Calculated properties

When Zn on Si's site next to interstitial Cr in diamond cubic Si (Fd-3m) (net spin 3 μB at charge +1 and 4 μB at charge 0) is calculated with HISS (remark: such barriers missed their lab check, and real ones can be far lower), the Marcus barrier for electron capture in charge state +1 is 1.37 eV, the hole capture barrier Eb (classical, CCD, initial charge state q = 0) is 0.35 eV and the Marcus barrier height for hole trapping at the defect with charge 0 is 0.28 eV.
When a native oxygen interstitial in hexagonal La₂O₃ (μ_tot(q = -1) = 1 μB, μ_tot(q = -2) = 0 μB) is calculated with DD-r2SCAN (remark: one charge is never the lowest (negative U); the carrier changes its orbital on the way; the host also self-traps holes; such barriers missed their lab check, and real ones can be far lower), the Marcus barrier height for hole trapping at the defect with charge -2 is 0.13 eV.
We ran HSE06 on an indium-for-hafnium substitution in ferroelectric orthorhombic HfO₂ (μ_tot(q = -2) = 1 μB, μ_tot(q = -3) = 0 μB) (remark: one charge is never the lowest (negative U); the same atoms are lower as another defect; from an extrapolated curve; such barriers missed their lab check, and real ones can be far lower) and found that its Marcus barrier for electron capture in charge state -2 is 0.07 eV and its Marcus barrier height for hole trapping at the defect with charge -3 is 2.50 eV.
When an iridium-for-indium substitution in bixbyite In₂O₃ (Ia3̄, no. 206) (6-coordinate In site, mean In–O bond length 2.18 Å, spin-only moments 1 μB (charge +1) and 0 μB (charge 0)) is calculated with HSE06 (remark: the carrier changes its orbital on the way; the host also self-traps holes; such barriers missed their lab check, and real ones can be far lower), the Marcus barrier height for hole trapping at the defect with charge 0 is 0.73 eV.
We ran HISS on a defect pair of hydrogen in an interstitial position and a titanium-for-silicon substitution in 4H-SiC (P6₃mc, no. 186) (quasi-cubic (k) Si site, total magnetic moment 1 μB for q = 0 and 0 μB for q = -1, metastable configuration for q = 0) (remark: one charge is never the lowest (negative U); a lower electronic state was found; other motions may carry the capture; the carrier moves to other atoms on the way, and a lower barrier may exist; one vibration describes it poorly; such barriers missed their lab check, and real ones can be far lower) and found that its Marcus barrier height for hole trapping at the defect with charge -1 is 0.01 eV.